In$_{2}$Al$_{3}$GaP$_{4}$As$_{2}$ [C2]; r²SCAN+SOC; hole mass (harmonic mean over directions) 0.259 m_e; energy of mixing from InAl2P2As and InGa2P2As in the Imm2 structure 3.579 meV/atom
NaPbIrH6 [F-43m]; LDA (remark: doubtful); hole mass (harmonic mean over directions) 2.384 m_e
Sb2S2Te [R3m], sheet, 2 layers; HSE06+D3(BJ) (remark: doubtful); hole mass (harmonic mean over directions) 0.443 m_e
Ti$_{2}$PdS$_{6}$ [P$\bar{1}$]; MS-B86bl (remark: doubtful); hole mass (harmonic mean over directions) 1.059 m_e
InGa$_{3}$P$_{3}$Sb [Pm]; HSE06; hole mass (harmonic mean over directions) 0.169 m_e
Mg$_{2}$ZnCdS$_{4}$ [Cm]; HSE06; hole mass (harmonic mean over directions) 0.614 m_e
SnGeSSe [P21/m]; rev-vdW-DF2; hole mass (harmonic mean over directions) 0.249 m_e
Rb$_{2}$PdO$_{2}$ [Cmc2$_{1}$]; r²SCAN+D3(BJ); hole mass (harmonic mean over directions) 2.229 m_e
CaPS$_{3}$ [R$\bar{3}$]; LDA (remark: doubtful); hole mass (harmonic mean over directions) 1.507 m_e
Sr2Pb4TeSe5 [C2/m]; HISS; hole mass (harmonic mean over directions) 0.278 m_e; energy of mixing from SrPb2Te3 and SrPb2Se3 in the P-3m1 structure -2.393 meV/atom
Li$_{3}$NbO$_{4}$ [Pmn2$_{1}$]; r²SCAN+D3(BJ)-ATM (remark: doubtful); hole mass (harmonic mean over directions) 3.503 m_e
NiV$_{2}$O$_{6}$ [Amm2]; r²SCAN+rVV10 (remark: doubtful); hole mass (harmonic mean over directions) 1.740 m_e
CdAl4SbAs3Se [Pm]; HSE06; hole mass (harmonic mean over directions) 0.305 m_e; median energy of the optical transitions 4.961 eV
Mg$_{8}$Zn$_{2}$S$_{8}$TeSe [Cm]; PBEsol; hole mass (harmonic mean over directions) 0.353 m_e; energy of mixing from Mg4ZnS4Se and Mg4ZnS4Te in the R3m structure 0.191 meV/atom
Cs2KInBr4 [I4/mmm]; PBEsol; hole mass (harmonic mean over directions) 0.562 m_e; shear modulus (Hill average) 6.09 GPa; Young's modulus (Hill average) 16.05 GPa; elastic constant C11 34.96 GPa; elastic constant C12 4.95 GPa; elastic constant C13 4.81 GPa
Al5InAs6 [P31m]; HSE06; hole mass (harmonic mean over directions) 0.287 m_e; shear modulus (Hill average) 40.52 GPa; Young's modulus (Hill average) 102.5 GPa; energy of mixing from InAs and AlAs in the P63mc structure 2.922 meV/atom; Poisson's ratio (Hill average) 0.265; Vickers hardness (empirical estimate) 6.118 GPa